First-principles data

## Sc4Cu2ZnAl (space group R-3m)
HSE06 results
calculated band gap: 0.00 eV

## WPt5Cu4 (space group P4/mmm), (110)-oriented surface, film 3.9 angstroms in thickness
HSE06 results
near-Fermi-level density of states (DOS, window half-width ≈ 0.2 eV): 0.645 states/eV per atom

## BaMgCu2 (space group P63/mmc), Ag-on-Cu substitution (Ag_Cu), 1 of 16 replaced
r2SCAN results
near-Fermi-level density of states (DOS, window half-width ≈ 0.4 eV): 0.499 states/eV per atom

## Pt2B (space group P63/mmc), Li-on-Pt substitution (Li_Pt), 25% Li substitution
r²SCAN+SOC results
near-Fermi-level density of states (DOS, window half-width ≈ 0.4 eV): 0.388 states/eV per atom

## Cs2GeF2Cl4 (space group I4/mmm), (100)-oriented surface, film 14.0 angstroms in thickness
SevenNet-l3i5 (machine-learned potential) results
γ_surf: 0.06 J/m2

## CaPbAg2Bi2 (space group Cm)
HSE06 results
remark: doubtful: it includes the strain energy of another functional's geometry
energy of mixing ΔE_mix (reference states: CaAgBi and PbAgBi, both in space group P63mc): 11.11 meV atom⁻¹

## Ti10CuSb5 (space group C2), Zr substituting for Ti (6-fold site), 1 in 20
BEEF-vdW results
near-Fermi-level density of states (DOS, window half-width ≈ 0.4 eV): 0.989 states/eV per atom

## Sc4BiAsSe2 (space group P2/m), S-on-Se substitution (S_Se) (site 2 of 2), 1 of 8 replaced
LDA results
near-Fermi-level density of states (DOS, window half-width ≈ 0.4 eV): 0.462 states/eV per atom

## LiF2H (space group R-3m)
TM results
calculated minimum vertical band gap: 8.184 eV

## CaIrP (space group P213)
r2SCAN results
V/N: 19.7 A^3/atom

## Rb2Li2PbO4 (space group C2/m), (010)-oriented surface, film 6.9 angstroms in thickness
r2SCAN results
⟨d_NN⟩: 2.111 Å
film thickness measured between the outermost atomic centers: 5.454 Å
minimum atomic pair distance r_min: 1.851 Å

## RbNaCuP (space group P21/m), neutral vacancy on the P sublattice (V_P), periodic cell with 32 atoms
TASK results
total spin magnetic moment of the cell: 1 μB

## Sr4Pd5Zn3 (space group P-6m2), Au-on-Pd substitution (Au_Pd) (site 2 of 4), 1 of 15 replaced
r2SCAN results
cell length a: 4.425 Å
lattice constant c: 16.91 Å
average distance from the dopant site to its 3 nearest neighbors: 2.608 Å
volumetric strain based on volume per atom: 0.511 %

## LiFeO3 (space group Pnna), (100)-oriented surface, film 9.5 angstroms in thickness
r2SCAN results
remark: not the ground state
⟨d_NN⟩: 1.796 Å
film thickness measured between the outermost atomic centers: 8.891 Å
minimum atomic pair distance r_min: 1.667 Å

## Zr6RhSn (space group Pm-3), Cu-on-Rh substitution (Cu_Rh), 1 of 4 replaced
PET-OMat-S (machine-learned potential) results
energy of substitution: 1.21 eV

## RbBr2Cl (space group P-1), I-on-Cl substitution (I_Cl), 1 of 6 replaced
PBEsol results
calculated maximum bandgap in the neighbourhood of the Fermi energy: 1.691 eV
calculated energy gap between occupied and unoccupied states: 1.691 eV